First-principles data

Calculations on a pair made of an Al substitutional on Zr and a Si substitutional on Zr in monoclinic ZrO₂ (charge 0, spin 1/2, about C1 symmetry, nucleus: Zr with 7 O at 2.07 to 2.22 Å, 2.22 Å from the atom with the most spin) with DD-PBE0 on HSE06 geometries (remark: a lower, rearranged state exists) yield an e²qQ/h (⁹¹Zr) of -46.4 MHz and a N↑ − N↓ in the atom's Voronoi cell of -0.012 electrons.

With r2SCAN on HSE06 geometries, we obtain for Mg on Hf's site next to N on O's site in HfZrO4 [Pc] (polar orthorhombic phase, Hf and Zr in alternate (001) planes, charge +2, spin 1/2, on the O site with 2 Hf and 1 Zr at a mean 2.11 Å, about C1 symmetry, nucleus: Zr with 7 O at 2.09 to 2.29 Å, 3.02 Å from the atom with the most spin) an e²qQ/h (⁹¹Zr) of -32.6 MHz and a N↑ − N↓ in the atom's Voronoi cell of 0.012 electrons.